First-principles data

r2SCAN+rVV10 run on SrIn2S4 (space group Fddd, no. 70) finished: modulus of rigidity = 21 GPa, E = 54 GPa
r2SCAN run on ScTaN2 (space group P63/mmc) finished: modulus of rigidity = 211 GPa, E = 511 GPa
r2SCAN+rVV10 run on Be2InAsTe2 (space group Cc, no. 9) finished: modulus of rigidity = 36 GPa, E = 90 GPa
r2SCAN run on Cu4NiAl3S8 (space group P-4, no. 81) finished: modulus of rigidity = 38 GPa, E = 99 GPa
r2SCAN+rVV10 run on Mg4SbTe2Br (space group I-42m, no. 121) finished: modulus of rigidity = 10 GPa, E = 27 GPa
r2SCAN run on MgGa3GeN5 (space group Cmc21) finished: modulus of rigidity = 102 GPa, E = 257 GPa
r2SCAN run on Chevrel-phase ThMo6S8 finished: modulus of rigidity = 59 GPa, E = 150 GPa
r2SCAN run on Ta3Au2C2 (space group R-3m, no. 166) finished: modulus of rigidity = 100 GPa, E = 260 GPa